First-principles data

compound & symmetry & method & remark & result & observed \\
\hline
Na$_2$BaFeV$_2$O$_8$ & C2/m & HSE & - & ion-clamped dielectric constant 3.61; index of refraction (n) 1.90; n$_{max}$ − n$_{min}$ 0.075; R (below E$_g$) 0.096; electronic dipole polarizability 21.3 Å³ per formula unit & - \\
Zn3In2S6 & P3m1 & r²SCAN and r²SCAN+rVV10 & - & ion-clamped dielectric constant 7.30; ε$_0$ − ε$_∞$ 5.21; index of refraction (n) 2.70; n$_{max}$ − n$_{min}$ 0.114; R (below E$_g$) 0.211; electronic dipole polarizability 37.9 Å³ per formula unit & - \\
W$_3$MoS$_8$ (tungsten molybdenum sulfide) & P$\bar{6}$m2 & r²SCAN and r²SCAN+rVV10 & - & ion-clamped dielectric constant 10.9; ε$_0$ − ε$_∞$ 0.04; index of refraction (n) 3.30; n$_{max}$ − n$_{min}$ 1.342; R (below E$_g$) 0.287; electronic dipole polarizability 39.8 Å³ per formula unit & - \\
tetragonal KN$_3$ & I4/mcm & r²SCAN & - & ion-clamped dielectric constant 2.48; ε$_0$ − ε$_∞$ 2.75; index of refraction (n) 1.57; n$_{max}$ − n$_{min}$ 0.222; R (below E$_g$) 0.050; electronic dipole polarizability 5.15 Å³ per formula unit & electronic permittivity 2.3, size of the birefringence 0.14 (at 589 nm, approximate value) \\
SrAgRhF$_6$ (strontium silver rhodium fluoride) & P312 & r²SCAN & has imaginary modes & ion-clamped dielectric constant 2.54; index of refraction (n) 1.59; n$_{max}$ − n$_{min}$ 0.082; R (below E$_g$) 0.052; electronic dipole polarizability 11.6 Å³ per formula unit; highest polar LO phonon frequency 553 cm^-1 & - \\
Ga$_3$AlO$_6$ (gallium aluminum oxide) & P$\bar{1}$ & HSE & - & ion-clamped dielectric constant 3.42; index of refraction (n) 1.85; n$_{max}$ − n$_{min}$ 0.030; R (below E$_g$) 0.089; electronic dipole polarizability 10.8 Å³ per formula unit & - \\
Ba$_2$InMoO$_6$ (barium indium molybdenum oxide) & I4/mmm & HSE & - & ion-clamped dielectric constant 4.60; index of refraction (n) 2.14; n$_{max}$ − n$_{min}$ 0.016; R (below E$_g$) 0.132; electronic dipole polarizability 18.4 Å³ per formula unit & - \\
CdZn4Te5 & P3m1 & HSE & - & ion-clamped dielectric constant 7.17; index of refraction (n) 2.68; n$_{max}$ − n$_{min}$ 0.044; R (below E$_g$) 0.208; electronic dipole polarizability 47.1 Å³ per formula unit & - \\
Tb$_4$N$_2$Se$_3$ & C2/m & r²SCAN & - & ion-clamped dielectric constant 6.49; ε$_0$ − ε$_∞$ 8.82; index of refraction (n) 2.55; n$_{max}$ − n$_{min}$ 0.120; R (below E$_g$) 0.190; electronic dipole polarizability 32.2 Å³ per formula unit & - \\
2H-CuInO$_2$ & - & HSE & - & ion-clamped dielectric constant 4.35; index of refraction (n) 2.09; n$_{max}$ − n$_{min}$ 0.173; R (below E$_g$) 0.124; electronic dipole polarizability 6.89 Å³ per formula unit & - \\
fluoroperovskite CsCaF$_3$ & - & r²SCAN & - & ion-clamped dielectric constant 2.27; ε$_0$ − ε$_∞$ 5.84; index of refraction (n) 1.51; n$_{max}$ − n$_{min}$ 0.000; R (below E$_g$) 0.041; electronic dipole polarizability 6.55 Å³ per formula unit & - \\
Cs$_2$B$_{12}$H$_{12}$ & Fm$\bar{3}$ & HSE & - & ion-clamped dielectric constant 2.41; index of refraction (n) 1.55; n$_{max}$ − n$_{min}$ 0.000; R (below E$_g$) 0.047; electronic dipole polarizability 27.4 Å³ per formula unit & - \\
CdC$_{10}$N$_2$H$_8$Br$_2$ & Cmmm & r²SCAN and r²SCAN+rVV10 & has imaginary modes & ion-clamped dielectric constant 3.26; index of refraction (n) 1.81; n$_{max}$ − n$_{min}$ 0.343; R (below E$_g$) 0.082; electronic dipole polarizability 28.9 Å³ per formula unit; highest polar LO phonon frequency 3205 cm^-1 & - \\
CaH4P2O8 & P-1 & HSE & - & ion-clamped dielectric constant 2.46; index of refraction (n) 1.57; n$_{max}$ − n$_{min}$ 0.063; R (below E$_g$) 0.049; electronic dipole polarizability 11.7 Å³ per formula unit & refractive index 1.601 (triclinic, at 589 nm, greatest principal value) \\
CaCrF4 & I4/mcm & HSE & - & ion-clamped dielectric constant 2.29; index of refraction (n) 1.51; n$_{max}$ − n$_{min}$ 0.004; R (below E$_g$) 0.042; electronic dipole polarizability 5.57 Å³ per formula unit & - \\
CaCu2F8 & I422 & HSE & - & ion-clamped dielectric constant 2.45; index of refraction (n) 1.57; n$_{max}$ − n$_{min}$ 0.078; R (below E$_g$) 0.049; electronic dipole polarizability 11.3 Å³ per formula unit & - \\